ordered Cs$_{0.5}$Rb$_{0.5}$Li$_{2}$As (Pmm2, #25); SG4; bulk modulus K 20 GPa